formula, symmetry, system, theory, remark, result
alpha-MoSi2, I4/mmm, Sn on Mo's site, DFT (r2SCAN), not checked against measurements, relaxation volume 12.4 Å3; rate of change of formation energy with (001) in-plane biaxial tensile strain -401 meV/%; strain derivative of the defect formation energy under uniaxial tension along [100] -153 meV/%
Al2O3 on (0001) Al0.25Ga0.75N, -, O atom (bonded to 3 Al at 1.80 to 1.89 Å; 2.6 Å from the defect's centre; 1.2 Å into the amorphous Al2O3 from the interface at the N face (000-1) of Al0.25Ga0.75N) at an O vacancy (charge +2; 2.9 Å into the amorphous Al2O3 from the interface at the N face (000-1) of Al0.25Ga0.75N) in a stack, HSE06 ΔSCF, atoms' shifts narrowly missed their lab check; one small model of the interface; the glass has partly ordered; includes a wider rearrangement of the stack; atoms move off their sites, "EB(O 1s, with defect) − EB(O 1s, same atom without defect) 0.91 eV"
gas-phase dissociative ionization e⁻ + Al(CH2SiMe3)Cl2 → AlCl2⁺ + CH2SiMe3 + 2 e⁻, -, -, B2GP-PLYP-D3(BJ)//ωB97X-D3(BJ), not checked against measurements, thermochemical threshold at 0 K 11.43 eV
"He–V pair (neutral atoms, isolated)", -, "lowest electronic state found, spin-unrestricted", scalar-relativistic r2SCAN, -, net number of unpaired electrons at 0.05 Å 5; net number of unpaired electrons at 0.07 Å 5; net number of unpaired electrons at 0.1 Å 5; net number of unpaired electrons at 0.125 Å 5; net number of unpaired electrons at 0.15 Å 5; net number of unpaired electrons at 0.2 Å 5
LaScO3 (perovskite), -, "(111) film at 0% biaxial strain, space group Pnma", HSE06 on r2SCAN+rVV10 geometries, not checked against measurements; functionals give different space groups, calculated energy band gap 5.8 eV
second transition state in the aqueous cleavage of the Si-N bond of Si(NHSiH3)2(OH)-NHSiH3 (a cluster model of silicon nitride) by HF with H3PO4, -, "3 further explicit waters, etchant at 1 mol/L, its parts already together, associative path; at this point: H transfer", ωB97M-V/SMD//B3LYP-D4, -, Si-N Wiberg bond order (bond to the leaving group) 0.62; q_IAO(central Si) 1.75 e; IAO charge on the leaving N -1.08 e
reactant-complex minimum on the gas-phase potential energy surface for the oxidative addition PtCl2(CO) + SiH2Cl2 → PtH(SiHCl2)Cl2(CO), -, singlet, r2SCAN-D4//ωB97X-D3(BJ), not checked against measurements, enthalpy change from the free reactants at 298 K -77.5 kJ/mol
"HBr/SiO2(0001) (α-quartz, 1.4 molecules nm⁻² adsorbed on the clean siloxane-bridged surface)", -, 1.44 nm² cell, r2SCAN+rVV10, "a rebuilt layer, which a real surface needn't reach", "vacuum-level shift ΔE_vac from the unmodified surface, with the slab-interior potential as reference -0.27 eV"